{"formula": "ScInAl2N4", "sg": "R-3m", "xc": "PET-MAD-S 1.6+D3(BJ) (machine-learned potential)", "lowest Γ-point phonon frequency excluding acoustic modes (imaginary reported as negative) [cm-1]": 127.2}